Calculated properties

- bare cubic TaN(100), distorted, surface Ta atom (bonded to 5 N and H, and to C of the adsorbate; 0.7 Å below the adsorbate-free surface's top heavy atom) beside intact adsorbed SiMe2(NMe2)2, coverage 0.65 per nm²: RPBE ΔSCF on r2SCAN+rVV10 geometries (remark: its lab check passed, but had no case like this; the thin slab distorts; the surface is metastable, as it has a lower form; partly dissociated, with a bond stretched by over 18%; the slab is probably too thin, so it may be 0.4 eV off) core-level Ta 4f7/2 binding-energy shift (relative to the substrate's own line) -0.22 eV